Calculated properties

compound	space group	method	formation energy [eV per atom]
layered perovskite Sr2RuO4	I4/mmm	revPBE+D3	-2.1